Relaxed structures from a DFT study of Cl on As's site in Al8SbAs7 (F-43m)

They can include metastable forms and reference structures, such as a clean host or a free molecule. Learned potentials proposed many of the starting structures, and made any amorphous part.

A periodic cell (Al32As27ClSb4, charge +1, net moment 1 μB), relaxed in HSE06:
64
Lattice="0 11.485 0 -11.485 0 0 0 0 11.485" pbc="T T T"
As -11.467 5.742 0
Sb -5.729 5.696 0.045
As -8.595 8.601 0.006
Al -4.021 1.17 1.185
Al -7.393 4.302 1.44
Al -1.392 4.305 1.436
Al -10.042 7.172 1.431
Al -7.172 10.027 1.443
Al -10.021 1.467 1.49
Al -4.249 7.242 1.497
Al -1.474 9.959 1.495
As -2.82 5.768 2.843
As -11.481 2.863 2.878
Cl -6.09 2.857 2.882
As -8.64 5.755 2.911
As -11.447 8.611 2.873
As -5.745 8.603 2.878
As -2.83 11.449 2.909
As -8.636 11.454 2.852
Al -7.382 1.429 4.313
Al -1.4 1.422 4.319
Al -10.02 4.252 4.274
Al -7.173 7.179 4.318
Al -1.467 7.259 4.26
Al -10.048 10.034 4.332
Al -4.253 9.968 4.258
Al -4.02 4.556 4.572
Sb -5.727 0.036 5.706
As -8.6 8.609 5.748
As -2.829 2.833 5.778
As -8.636 2.89 5.772
As -5.755 5.753 5.771
Sb -0.007 5.752 5.764
As -2.867 8.613 5.754
As -11.472 11.474 5.753
Al -10.048 1.41 7.192
Al -7.172 4.299 7.199
Al -9.978 7.231 7.25
Al -4.295 7.174 7.19
Al -7.222 10.001 7.226
Al -1.426 10.045 7.182
Al -4.252 1.484 7.258
Al -1.474 4.247 7.268
As -11.447 2.869 8.616
As -5.745 2.864 8.623
As -8.594 5.736 8.626
As -2.867 5.744 8.624
As -11.481 8.607 8.62
As -5.727 8.613 8.614
As -8.6 11.479 8.617
As -2.866 11.473 8.614
Al -7.173 1.423 10.047
Al -1.467 1.481 9.968
Al -4.249 4.245 9.985
Al -7.212 7.216 10.011
Al -9.978 9.977 9.996
Al -10.042 4.311 10.054
Al -1.425 7.167 10.06
Al -4.295 10.037 10.053
As -8.64 2.831 11.472
As -2.82 2.898 11.459
As -2.867 8.602 11.483
As -5.755 11.456 11.474
Sb -0.007 11.462 11.475

A periodic cell (Al32As27ClSb4), relaxed in HSE06 with forces of up to 0.12 eV/Å left:
64
Lattice="0 11.485 0 -11.485 0 0 0 0 11.485" pbc="T T T"
As -5.716 0.037 0.049
As -2.937 8.55 0.001
As -8.578 8.607 0.005
Sb -5.947 5.46 0.281
Al -3.972 1.291 1.297
Al -10.061 1.418 1.435
Al -1.37 4.312 1.43
Al -10.031 7.176 1.433
Al -4.346 7.149 1.475
Al -1.497 9.884 1.485
Al -7.177 10.055 1.455
Al -7.51 3.824 1.918
As -2.779 5.818 2.835
As -8.676 11.448 2.838
Cl -4.747 2.847 2.895
As -11.459 2.866 2.876
As -8.674 5.763 2.921
As -11.442 8.603 2.878
As -5.754 8.604 2.875
As -2.781 11.402 2.907
Al -7.495 1.879 3.862
Al -1.378 1.423 4.32
Al -10.061 4.306 4.324
Al -7.177 7.158 4.304
Al -1.5 7.327 4.269
Al -10.035 10.036 4.324
Al -4.34 10.054 4.269
Al -3.973 4.444 4.448
Sb -5.919 0.254 5.489
As -5.714 5.691 5.705
As -8.579 8.612 5.748
As -2.781 2.836 5.825
As -8.676 2.903 5.778
Sb -0.078 5.801 5.812
As -2.938 8.664 5.755
As -11.466 11.466 5.761
Al -10.035 1.418 7.191
Al -4.34 1.473 7.173
Al -7.179 4.287 7.172
Al -4.329 7.175 7.191
Al -1.45 10.049 7.178
Al -7.181 10.076 7.15
Al -1.495 4.256 7.343
Al -9.964 7.251 7.261
As -11.443 2.863 8.625
As -5.755 2.868 8.622
As -8.577 5.737 8.622
As -5.776 8.603 8.625
As -0.016 8.608 8.618
As -8.579 11.479 8.614
As -2.939 11.472 8.564
As -2.937 5.74 8.675
Al -1.5 1.471 9.901
Al -9.964 9.966 9.975
Al -7.178 1.438 10.068
Al -10.031 4.309 10.051
Al -4.346 4.267 10.077
Al -7.188 7.128 10.1
Al -1.452 7.168 10.058
Al -4.328 10.035 10.053
As -2.779 2.907 11.409
Sb -0.077 11.414 11.427
As -8.673 2.821 11.464
As -11.46 5.756 11.47

A periodic cell (Al32As27ClSb4, charge -2), relaxed in HSE06:
64
Lattice="0 11.485 0 -11.485 0 0 0 0 11.485" pbc="T T T"
As -2.912 8.521 0.004
Sb -5.925 5.481 0.245
Al -3.543 0.617 0.64
Al -10.06 1.425 1.43
Al -1.423 4.309 1.427
Al -10.042 7.157 1.429
Al -7.23 10.05 1.406
Al -4.32 7.138 1.473
Al -1.544 9.945 1.477
Al -7.463 3.82 1.881
As -5.757 8.621 2.84
As -8.67 11.463 2.836
As -11.48 2.869 2.869
As -8.651 5.753 2.906
As -2.776 5.83 2.873
As -11.435 8.627 2.853
As -2.811 11.465 2.917
Cl -4.789 2.946 3.051
Al -7.417 1.891 3.814
Al -4.316 10.066 4.239
Al -1.417 1.436 4.332
Al -10.058 4.305 4.299
Al -7.176 7.177 4.293
Al -1.472 7.338 4.263
Al -10.033 10.049 4.312
Al -4.032 4.449 4.453
Sb -5.899 0.24 5.483
As -8.648 2.912 5.737
As -5.727 5.737 5.725
As -8.58 8.626 5.744
As -2.933 8.658 5.737
As -11.467 11.479 5.739
As -2.767 2.89 5.84
Sb -0.061 5.799 5.798
Al -10.04 1.435 7.148
Al -4.324 1.49 7.142
Al -1.461 10.067 7.148
Al -7.185 4.305 7.165
Al -4.338 7.2 7.199
Al -9.973 7.26 7.249
Al -7.152 10.065 7.154
Al -1.468 4.268 7.35
As -2.928 0.012 8.52
As -11.438 2.851 8.628
As -5.776 2.856 8.61
As -8.585 5.755 8.618
As -0.04 8.606 8.611
As -8.623 11.467 8.553
As -2.941 5.734 8.655
As -5.701 8.664 8.659
Al -1.542 1.477 9.945
Al -7.267 1.424 10.028
Al -10.046 4.321 10.043
Al -9.98 9.972 9.966
Al -4.336 4.244 10.067
Al -1.467 7.134 10.066
Al -7.159 7.158 10.063
Al -4.232 10.183 10.19
Sb -0.064 11.423 11.425
As -5.889 0.043 11.478
As -8.694 2.846 11.451
As -2.841 2.907 11.455
As -11.474 5.737 11.476
As -8.612 8.571 11.461

A periodic cell (Al32As27ClSb4, charge -1, net moment 1 μB), relaxed in HSE06 with forces of up to 0.10 eV/Å left:
64
Lattice="0 11.485 0 -11.485 0 0 0 0 11.485" pbc="T T T"
As -5.727 0.019 0.039
As -8.585 8.588 -0.001
As -2.93 8.557 0.001
Sb -5.942 5.47 0.271
Al -4.003 1.272 1.277
Al -10.052 1.424 1.44
Al -1.396 4.306 1.436
Al -10.035 7.161 1.437
Al -7.188 10.042 1.444
Al -4.34 7.151 1.471
Al -1.492 9.893 1.48
Al -7.477 3.818 1.923
As -2.785 5.821 2.848
As -8.67 11.445 2.836
Cl -4.726 2.845 2.899
As -11.463 2.865 2.876
As -8.657 5.754 2.916
As -11.441 8.603 2.878
As -5.755 8.604 2.875
As -2.782 11.402 2.893
Al -7.49 1.884 3.858
Al -1.395 1.422 4.32
Al -10.052 4.302 4.318
Al -7.18 7.159 4.313
Al -1.503 7.32 4.274
Al -10.039 10.041 4.324
Al -4.333 10.058 4.267
Al -4.003 4.464 4.469
Sb -5.913 0.262 5.481
As -5.727 5.702 5.723
As -2.782 2.849 5.826
As -8.67 2.905 5.781
Sb -0.065 5.801 5.807
As -8.579 8.624 5.751
As -2.939 8.659 5.757
As -11.47 11.468 5.759
Al -7.17 10.085 7.142
Al -10.04 1.418 7.186
Al -4.333 1.475 7.169
Al -7.189 4.297 7.184
Al -4.339 7.166 7.189
Al -1.457 10.051 7.176
Al -1.491 4.262 7.333
Al -9.96 7.251 7.26
As -11.442 2.864 8.625
As -5.755 2.867 8.623
As -8.584 5.743 8.638
As -5.763 8.611 8.616
As -0.016 8.608 8.618
As -8.58 11.476 8.603
As -2.939 11.47 8.568
As -2.93 5.74 8.669
Al -1.503 1.468 9.907
Al -9.961 9.967 9.976
Al -7.181 1.428 10.068
Al -10.035 4.305 10.065
Al -4.339 4.27 10.075
Al -7.172 7.133 10.094
Al -1.454 7.163 10.063
Al -4.338 10.038 10.061
As -2.786 2.893 11.407
Sb -0.065 11.42 11.426
As -8.658 2.826 11.472
As -11.47 5.746 11.481

A periodic cell (Al32As27ClSb4, charge +2), relaxed in DD-RSH-CAM:
64
Lattice="0 11.485 0 -11.485 0 0 0 0 11.485" pbc="T T T"
As -11.472 5.74 0.001
Sb -5.716 5.7 0.041
As -8.603 8.602 0.011
Al -4.031 1.158 1.164
Al -7.36 4.299 1.442
Al -1.379 4.299 1.442
Al -10.048 7.171 1.432
Al -7.174 10.02 1.449
Al -10.016 1.47 1.491
Al -4.253 7.252 1.497
Al -1.47 9.959 1.488
As -2.832 5.758 2.839
As -11.472 2.865 2.877
Cl -6.02 2.852 2.888
As -8.628 5.748 2.911
As -11.459 8.608 2.876
As -5.745 8.604 2.878
As -8.63 11.46 2.851
As -2.841 11.461 2.91
Al -7.363 1.424 4.317
Al -1.388 1.432 4.31
Al -10.016 4.251 4.271
Al -7.173 7.189 4.315
Al -1.469 7.257 4.269
Al -10.054 10.039 4.33
Al -4.259 9.963 4.257
Al -4.03 4.579 4.585
Sb -5.72 0.026 5.716
As -8.605 8.61 5.745
As -11.48 11.477 5.75
As -2.84 2.832 5.767
As -8.629 2.89 5.766
As -5.765 5.763 5.782
Sb 0 5.751 5.763
As -2.869 8.615 5.756
Al -10.054 1.411 7.188
Al -7.174 4.293 7.207
Al -4.297 7.192 7.207
Al -7.231 9.999 7.227
Al -1.421 10.044 7.183
Al -4.258 1.485 7.264
Al -1.469 4.254 7.268
Al -9.98 7.235 7.252
As -11.459 2.865 8.619
As -5.745 2.864 8.623
As -8.603 5.731 8.624
As -2.864 5.747 8.625
As -11.482 8.608 8.618
As -5.748 8.606 8.621
As -8.605 11.482 8.617
As -2.869 11.47 8.611
Al -7.173 1.427 10.038
Al -1.468 1.472 9.97
Al -4.252 4.245 9.975
Al -7.228 7.208 10.019
Al -9.98 9.975 9.991
Al -4.297 10.02 10.034
Al -10.048 4.31 10.056
Al -1.417 7.169 10.057
As -8.628 2.831 11.478
As -2.831 2.903 11.469
As -2.864 8.601 11.48
As -5.765 11.445 11.464
Sb 0 11.464 11.476

A periodic cell (Al32As27ClSb4, charge +1, net moment 1 μB), relaxed in DD-RSH-CAM:
64
Lattice="0 11.485 0 -11.485 0 0 0 0 11.485" pbc="T T T"
As -11.467 5.742 0
Sb -5.729 5.695 0.047
As -8.595 8.601 0.007
Al -4.023 1.171 1.186
Al -7.387 4.295 1.447
Al -1.391 4.305 1.436
Al -10.041 7.171 1.431
Al -7.173 10.027 1.444
Al -10.02 1.467 1.491
Al -4.249 7.242 1.497
Al -1.476 9.959 1.496
As -2.821 5.767 2.842
As -11.481 2.863 2.878
Cl -6.085 2.857 2.883
As -8.638 5.753 2.91
As -11.446 8.611 2.873
As -5.746 8.603 2.878
As -8.634 11.456 2.852
As -2.831 11.45 2.91
Al -7.375 1.435 4.306
Al -1.4 1.422 4.32
Al -10.02 4.251 4.274
Al -7.174 7.178 4.318
Al -1.468 7.259 4.259
Al -10.047 10.036 4.332
Al -4.253 9.967 4.258
Al -4.023 4.555 4.571
Sb -5.727 0.038 5.704
As -8.6 8.609 5.747
As -2.831 2.832 5.777
As -8.634 2.889 5.77
As -5.757 5.752 5.771
Sb -0.007 5.752 5.764
As -2.867 8.613 5.754
As -11.473 11.474 5.753
Al -10.047 1.41 7.191
Al -7.172 4.298 7.199
Al -4.296 7.174 7.189
Al -7.223 10.001 7.226
Al -1.426 10.045 7.182
Al -4.253 1.484 7.259
Al -1.475 4.246 7.267
Al -9.977 7.231 7.25
As -11.446 2.869 8.615
As -5.745 2.864 8.623
As -8.594 5.735 8.626
As -2.867 5.744 8.623
As -11.482 8.607 8.62
As -5.728 8.614 8.613
As -8.6 11.48 8.617
As -2.866 11.473 8.614
Al -7.174 1.423 10.048
Al -1.468 1.482 9.968
Al -4.249 4.245 9.984
Al -7.212 7.216 10.011
Al -9.978 9.976 9.995
Al -10.041 4.311 10.056
Al -1.425 7.166 10.06
Al -4.295 10.038 10.053
As -8.638 2.831 11.474
As -2.821 2.9 11.46
As -2.867 8.603 11.483
As -5.757 11.456 11.475
Sb -0.008 11.462 11.475

A periodic cell (Al32As27ClSb4), relaxed in DD-RSH-CAM:
64
Lattice="0 11.485 0 -11.485 0 0 0 0 11.485" pbc="T T T"
As -8.583 8.609 0.004
As -2.936 8.551 0.001
As -5.718 0.039 0.052
Sb -5.939 5.462 0.28
Al -3.977 1.296 1.301
Al -10.071 1.415 1.434
Al -1.366 4.316 1.426
Al -10.031 7.175 1.434
Al -4.341 7.147 1.476
Al -1.492 9.886 1.482
Al -7.178 10.053 1.456
Al -7.512 3.824 1.918
As -2.774 5.815 2.837
As -8.679 11.451 2.832
Cl -4.752 2.847 2.896
As -11.463 2.867 2.875
As -8.677 5.761 2.926
As -11.442 8.604 2.878
As -5.749 8.605 2.875
As -2.776 11.405 2.904
Al -7.496 1.876 3.866
Al -1.373 1.418 4.323
Al -10.071 4.308 4.326
Al -7.178 7.16 4.304
Al -1.495 7.324 4.273
Al -10.035 10.037 4.323
Al -4.335 10.057 4.267
Al -3.977 4.439 4.445
Sb -5.91 0.251 5.491
As -5.718 5.69 5.702
As -8.583 8.611 5.749
As -2.776 2.837 5.822
As -8.679 2.91 5.777
Sb -0.081 5.799 5.811
As -2.937 8.664 5.753
As -11.463 11.461 5.765
Al -10.036 1.419 7.189
Al -4.335 1.475 7.169
Al -7.178 4.286 7.174
Al -4.327 7.171 7.187
Al -1.45 10.048 7.179
Al -7.183 10.076 7.151
Al -1.492 4.26 7.34
Al -9.973 7.247 7.255
As -11.443 2.863 8.623
As -5.749 2.866 8.622
As -8.584 5.737 8.617
As -5.773 8.601 8.625
As -0.014 8.609 8.618
As -8.584 11.478 8.615
As -2.937 11.474 8.563
As -2.935 5.74 8.675
Al -1.495 1.469 9.904
Al -9.973 9.972 9.98
Al -7.178 1.438 10.067
Al -10.031 4.307 10.052
Al -4.341 4.266 10.079
Al -7.193 7.127 10.1
Al -1.45 7.169 10.058
Al -4.327 10.039 10.055
As -2.774 2.905 11.412
Sb -0.082 11.415 11.428
As -8.677 2.815 11.466
As -11.455 5.76 11.467

A periodic cell (Al32As27ClSb4, charge -2), relaxed in DD-RSH-CAM:
64
Lattice="0 11.485 0 -11.485 0 0 0 0 11.485" pbc="T T T"
As -2.914 8.528 0.005
Sb -5.927 5.48 0.246
Al -3.542 0.619 0.643
Al -10.061 1.425 1.429
Al -1.423 4.309 1.428
Al -10.041 7.156 1.428
Al -7.228 10.05 1.407
Al -4.32 7.139 1.472
Al -1.542 9.943 1.484
Al -7.458 3.818 1.882
As -5.756 8.62 2.84
As -8.668 11.464 2.836
As -11.48 2.869 2.869
As -8.648 5.751 2.905
As -2.776 5.83 2.872
As -11.432 8.626 2.854
As -2.813 11.467 2.918
Cl -4.788 2.945 3.05
Al -7.411 1.89 3.814
Al -4.317 10.066 4.239
Al -1.417 1.437 4.333
Al -10.058 4.305 4.299
Al -7.176 7.175 4.293
Al -1.473 7.339 4.263
Al -10.032 10.049 4.313
Al -4.035 4.443 4.447
Sb -5.899 0.242 5.482
As -8.646 2.912 5.735
As -5.727 5.734 5.722
As -8.58 8.626 5.743
As -2.934 8.659 5.738
As -11.468 11.479 5.74
As -2.768 2.89 5.84
Sb -0.062 5.799 5.798
Al -10.038 1.435 7.146
Al -4.324 1.49 7.143
Al -7.185 4.304 7.164
Al -4.337 7.196 7.196
Al -9.973 7.26 7.25
Al -7.154 10.066 7.153
Al -1.462 10.068 7.151
Al -1.469 4.269 7.351
As -2.93 0.013 8.525
As -11.435 2.852 8.626
As -5.776 2.856 8.609
As -8.584 5.755 8.617
As -0.04 8.606 8.611
As -8.623 11.467 8.553
As -2.941 5.735 8.656
As -5.703 8.66 8.654
Al -1.54 1.483 9.943
Al -7.266 1.424 10.028
Al -10.045 4.322 10.045
Al -9.981 9.973 9.966
Al -4.337 4.245 10.067
Al -1.469 7.136 10.068
Al -7.16 7.158 10.064
Al -4.241 10.176 10.182
Sb -0.069 11.423 11.425
As -5.885 0.044 11.478
As -8.692 2.846 11.452
As -2.842 2.907 11.456
As -11.475 5.738 11.476
As -8.612 8.573 11.461

A periodic cell (Al32As27ClSb4, charge -1, net moment 1 μB), relaxed in DD-RSH-CAM with forces of up to 0.11 eV/Å left:
64
Lattice="0 11.485 0 -11.485 0 0 0 0 11.485" pbc="T T T"
As -5.727 0.021 0.041
As -2.93 8.557 0.002
Sb -5.945 5.466 0.275
Al -4.006 1.277 1.282
Al -10.051 1.424 1.44
Al -1.396 4.305 1.436
Al -10.034 7.161 1.436
Al -7.187 10.042 1.445
Al -4.341 7.15 1.47
Al -1.493 9.893 1.481
Al -7.475 3.817 1.924
As -2.787 5.82 2.847
As -8.668 11.446 2.837
Cl -4.73 2.845 2.899
As -11.462 2.865 2.876
As -8.655 5.753 2.915
As -11.44 8.603 2.878
As -5.754 8.604 2.875
As -2.784 11.402 2.895
Al -7.487 1.884 3.857
Al -1.396 1.422 4.32
Al -10.051 4.302 4.317
Al -7.18 7.158 4.313
Al -1.504 7.321 4.273
Al -10.038 10.041 4.324
Al -4.334 10.059 4.268
Al -4.005 4.459 4.464
Sb -5.915 0.265 5.478
As -5.727 5.7 5.721
As -2.783 2.848 5.825
As -8.668 2.904 5.78
Sb -0.065 5.801 5.806
As -8.578 8.624 5.751
As -2.94 8.659 5.757
As -11.47 11.468 5.759
Al -7.168 10.086 7.141
Al -10.039 1.418 7.186
Al -4.334 1.474 7.168
Al -7.188 4.297 7.184
Al -4.34 7.165 7.188
Al -1.458 10.051 7.176
Al -1.492 4.261 7.333
Al -9.959 7.251 7.26
As -11.441 2.864 8.625
As -5.754 2.867 8.623
As -8.583 5.743 8.638
As -5.763 8.611 8.617
As -0.016 8.608 8.619
As -8.579 11.476 8.603
As -2.94 11.47 8.568
As -2.931 5.74 8.669
Al -1.504 1.469 9.906
Al -9.96 9.967 9.976
Al -7.18 1.428 10.068
Al -10.034 4.306 10.066
Al -4.341 4.272 10.076
Al -7.171 7.132 10.095
Al -1.454 7.163 10.063
Al -4.339 10.039 10.062
As -2.787 2.895 11.407
Sb -0.066 11.42 11.426
As -8.655 2.827 11.473
As -11.47 5.746 11.481
As -8.583 8.589 11.483
